DFT results

According to r2SCAN+rVV10 with HSE06 band edges, P63mc ZnO(10-10) on P21/c TaON(100) has a valence offset (film less substrate) of 0.468 eV and a conduction offset (film less substrate) of -0.0878 eV.
According to r2SCAN+rVV10 with HSE06 band edges, R-3 BiI3(0001) on R-3m Ca2AsI(0001) has a valence offset (film less substrate) of -1.58 eV and a conduction offset (film less substrate) of -1.68 eV.
According to r2SCAN+rVV10 with HSE06 band edges, Pmn21 Te2SO7(010) on I-43m Ca4Al6O13(100) has a valence offset (film less substrate) of -2.99 eV and a conduction offset (film less substrate) of -3.76 eV.
According to r2SCAN+rVV10 with HSE06 band edges, KI (100) (Fm-3m) grown on Ba3W2O9 (01-12) (R-3c) has a valence offset (film less substrate) of 1.62 eV and a conduction offset (film less substrate) of 1.41 eV.
At the r2SCAN+rVV10 with HSE06 band edges level, V2O5 (001) (P2_1/m) grown on Bi2Te2S (0001) (R-3m) shows a valence offset (film less substrate) of -2.54 eV and a conduction offset (film less substrate) of 0.0639 eV.
According to r2SCAN+rVV10 with HSE06 band edges, Pm-3m BaZrO3(100) on P41212 TeO2(101) has a valence offset (film less substrate) of 0.0232 eV and a conduction offset (film less substrate) of 0.577 eV.
According to r2SCAN+rVV10 with HSE06 band edges, KCl (100) (Fm-3m) grown on Ba3P4 (010) (Fdd2) has a valence offset (film less substrate) of -4.37 eV and a conduction offset (film less substrate) of 1.16 eV.
At the r2SCAN+rVV10 with HSE06 band edges level, GaAs (110) (F-43m) grown on Al2O3 (100) (C2/m), coincidence cell 2 shows a valence offset (film less substrate) of 2.47 eV and a conduction offset (film less substrate) of -2.86 eV. As measured, the interface of GaAs with Al2O3 has a valence band offset of 3.67 eV (GaAs's edge is the higher, film, HR-XPS core-level) and a conduction band offset of 2.09 eV (Al2O3's edge is the higher, (100) face, ALD film on S-passivated n-GaAs, XPS and energy loss).
According to r2SCAN+rVV10 with HSE06 band edges, BaO (100) (Fm-3m) grown on CoAl2O4 (100) (Fd-3m) has a valence offset (film less substrate) of 1.85 eV and a conduction offset (film less substrate) of -0.0146 eV.
According to r2SCAN+rVV10 with HSE06 band edges, P4/nmm SrHCl(001) on P4/nmm PrOI(001) (remark: 4f levels left out) has a valence offset (film less substrate) of 0.203 eV and a conduction offset (film less substrate) of 0.924 eV.
According to r2SCAN+rVV10 with HSE06 band edges, SrGeTeO6 (11-22) (P312) grown on CaMg2As2 (0001) (P-3m1) has a valence offset (film less substrate) of -4.10 eV and a conduction offset (film less substrate) of -0.699 eV.
According to r2SCAN+rVV10 with HSE06 band edges, SiO2 (100) (P4_12_12) grown on BaTiO3 (110) (P4mm) has a valence offset (film less substrate) of -1.44 eV and a conduction offset (film less substrate) of 2.83 eV.
At the r2SCAN+rVV10 with HSE06 band edges level, P63mc CdS(0001)A on R-3m Bi2Te2S(0001) shows a valence offset (film less substrate) of -0.279 eV and a conduction offset (film less substrate) of 1.68 eV.
At the r2SCAN+rVV10 with HSE06 band edges level, Na2Se (111) (Fm-3m) grown on KPrS2 (0001) (R-3m) (remark: 4f levels left out) shows a valence offset (film less substrate) of 0.678 eV and a conduction offset (film less substrate) of 0.550 eV.
According to r2SCAN+rVV10 with HSE06 band edges, LiF (100) (Fm-3m) grown on ZnGa2O4 (100) (Fd-3m), coincidence cell 2 has a valence offset (film less substrate) of -0.584 eV and a conduction offset (film less substrate) of 6.85 eV.
According to r2SCAN+rVV10 with HSE06 band edges, SiO2 (01-11) (P3_221) grown on BeF2 (10-10) (P3_121) has a valence offset (film less substrate) of 2.56 eV and a conduction offset (film less substrate) of -0.644 eV.